Computed values

KEu(SO4)2 (space group P-3m1) / r²SCAN / heat of formation: -2.08 eV atom⁻¹
InMgPd (space group I4mm) / r²SCAN / heat of formation: -0.53 eV atom⁻¹
Cr3Ir2Rh3 (space group Immm) / r²SCAN / heat of formation: -0.16 eV atom⁻¹
Ge5La2Ru3 (space group Ibam) / r²SCAN / heat of formation: -0.68 eV atom⁻¹
B2BaIr2 (space group I4/mmm) / r²SCAN / heat of formation: -0.60 eV atom⁻¹
CuIrZn2 (space group I4/mmm) / r²SCAN / heat of formation: -0.21 eV atom⁻¹
Cl6Cs2GaNa (space group P-3m1) / r2SCAN+rVV10 / heat of formation: -1.98 eV atom⁻¹
Cl6CrPb2 (space group P21/c) / r2SCAN+U+rVV10 / heat of formation: -1.34 eV atom⁻¹